{"formula": "MnPt2", "sg": "I41/amd", "xc": "r2SCAN", "rms displacement along one axis at 0 K (Mn) [Å]": 0.042, "rms displacement along one axis at 0 K (Pt) [Å]": 0.029}
{"formula": "Ca8P5Cl", "sg": "I-4", "xc": "r2SCAN", "rms displacement along one axis at 0 K (Ca) [Å]": 0.053, "rms displacement along one axis at 0 K (P) [Å]": 0.054, "rms displacement along one axis at 0 K (Cl) [Å]": 0.066}
{"formula": "CuZn2GaS4", "sg": "I-42m", "xc": "r2SCAN", "rms displacement along one axis at 0 K (Cu) [Å]": 0.052, "rms displacement along one axis at 0 K (Zn) [Å]": 0.047, "rms displacement along one axis at 0 K (Ga) [Å]": 0.042, "rms displacement along one axis at 0 K (S) [Å]": 0.049}
{"formula": "CuCo4InSe8", "sg": "F-43m", "xc": "r2SCAN", "rms displacement along one axis at 0 K (Cu) [Å]": 0.050, "rms displacement along one axis at 0 K (Co) [Å]": 0.038, "rms displacement along one axis at 0 K (In) [Å]": 0.037, "rms displacement along one axis at 0 K (Se) [Å]": 0.038}
{"formula": "La3InS6", "sg": "P21212", "xc": "r2SCAN", "rms displacement along one axis at 0 K (La) [Å]": 0.036, "rms displacement along one axis at 0 K (In) [Å]": 0.042, "rms displacement along one axis at 0 K (S) [Å]": 0.053}
{"formula": "BaBe2(BO3)2", "sg": "Fddd", "xc": "r2SCAN", "rms displacement along one axis at 0 K (Ba) [Å]": 0.039, "rms displacement along one axis at 0 K (Be) [Å]": 0.059, "rms displacement along one axis at 0 K (B) [Å]": 0.052, "rms displacement along one axis at 0 K (O) [Å]": 0.058}
{"formula": "ScIn2AlO6", "sg": "R3", "xc": "r2SCAN", "rms displacement along one axis at 0 K (Sc) [Å]": 0.039, "rms displacement along one axis at 0 K (In) [Å]": 0.032, "rms displacement along one axis at 0 K (Al) [Å]": 0.043, "rms displacement along one axis at 0 K (O) [Å]": 0.052}
{"formula": "SrMg2O3", "sg": "Immm", "xc": "r2SCAN", "rms displacement along one axis at 0 K (Sr) [Å]": 0.040, "rms displacement along one axis at 0 K (Mg) [Å]": 0.047, "rms displacement along one axis at 0 K (O) [Å]": 0.056}
{"formula": "PbTaF7", "sg": "P21/m", "xc": "r2SCAN", "rms displacement along one axis at 0 K (Pb) [Å]": 0.038, "rms displacement along one axis at 0 K (Ta) [Å]": 0.031, "rms displacement along one axis at 0 K (F) [Å]": 0.068}
{"formula": "RbAgThSe3", "sg": "Cmcm", "xc": "r2SCAN+rVV10", "rms displacement along one axis at 0 K (Rb) [Å]": 0.055, "rms displacement along one axis at 0 K (Ag) [Å]": 0.048, "rms displacement along one axis at 0 K (Th) [Å]": 0.032, "rms displacement along one axis at 0 K (Se) [Å]": 0.044}
{"formula": "GaTe", "sg": "R-3m", "xc": "r2SCAN+rVV10", "rms displacement along one axis at 0 K (Ga) [Å]": 0.047, "rms displacement along one axis at 0 K (Te) [Å]": 0.042}
{"formula": "Ba3ThSe7", "sg": "Imm2", "xc": "r2SCAN+rVV10", "rms displacement along one axis at 0 K (Ba) [Å]": 0.041, "rms displacement along one axis at 0 K (Th) [Å]": 0.030, "rms displacement along one axis at 0 K (Se) [Å]": 0.046}
{"formula": "KF", "sg": "Pm-3m", "xc": "r2SCAN", "rms displacement along one axis at 0 K (K) [Å]": 0.061, "rms displacement along one axis at 0 K (F) [Å]": 0.072}
{"formula": "Nb3AlC2", "sg": "P63/mmc", "xc": "r2SCAN", "rms displacement along one axis at 0 K (Nb) [Å]": 0.031, "rms displacement along one axis at 0 K (Al) [Å]": 0.053, "rms displacement along one axis at 0 K (C) [Å]": 0.050}
{"formula": "MgPdO3", "sg": "R3c", "xc": "r2SCAN", "rms displacement along one axis at 0 K (Mg) [Å]": 0.048, "rms displacement along one axis at 0 K (Pd) [Å]": 0.028, "rms displacement along one axis at 0 K (O) [Å]": 0.051}
{"formula": "TlAgTe", "sg": "Pnma", "xc": "r2SCAN+rVV10", "rms displacement along one axis at 0 K (Tl) [Å]": 0.048, "rms displacement along one axis at 0 K (Ag) [Å]": 0.056, "rms displacement along one axis at 0 K (Te) [Å]": 0.044}